DFT results

At the PBEsol+DMFT level, MoSi2-type Ti$_2$Pd (I4/mmm) shows a largest lasting moment of a d shell in the paramagnet of 0.111 μB and a largest instantaneous moment of a d shell of 1.664 μB.